Computed values

## CuAg2TeS3I (Cm)
DFT-PBEsol results
E_f: -0.12 eV/atom

## TaNbN2 (Pmm2)
DFT-PBEsol results
E_f: -1.37 eV/atom

## CoNiSi₂ (P4/mmm)
DFT-PBE results
remark: doubtful: it includes the strain energy of another functional's geometry
E_f: -0.35 eV/atom

## CdHg₃S₂Te₂ (Cmm2)
MACE-MPA-0 (machine-learned potential) results
E_f: -0.24 eV/atom

## rock-salt ZnO (Fm3̄m)
DFT-PBEsol results
E_f: -1.38 eV/atom
expt.: ZnO (wurtzite, P63mc): formation enthalpy -83.2 kcal/mol

## PdSeS (Pca2₁)
DFT-PBEsol results
E_f: -0.30 eV/atom

## Ta₄Nb₂CN₅ (Pm)
DFT (r2SCAN) results
remark: doubtful: it includes the strain energy of another functional's geometry
E_f: -1.23 eV/atom

## Ge4SnSiN8 (R3m)
PET-MAD-S 1.6 (machine-learned potential) results
E_f: -0.13 eV/atom

## InGa3PSb3 (Pm)
MACE-MPA-0 (machine-learned potential) results
E_f: -0.16 eV/atom

## Cd3ZnSe4 (P-43m)
PBE+D3(BJ) results
remark: doubtful: it includes the strain energy of another functional's geometry
E_f: -0.57 eV/atom

## PdPtSi (Pm)
PET-OMat-S (machine-learned potential) results
E_f: -0.69 eV/atom

## W₂MoSi₄Ge₂ (C2)
DFT-PBEsol results
E_f: -0.28 eV/atom

## InGa₂P₃ (P3m1)
DFT (r2SCAN) results
remark: doubtful: it includes the strain energy of another functional's geometry
E_f: -0.43 eV/atom

## Sc₃In₂AlN₆ (C2/m)
DFT (LDA) results
E_f: -1.35 eV/atom

## BaPd2SbBi (Pmm2)
DFT (r2SCAN) results
remark: doubtful: it includes the strain energy of another functional's geometry
E_f: -0.78 eV/atom

## SnGeSeTe (Pm)
r2SCAN+rVV10 results
E_f: -0.22 eV/atom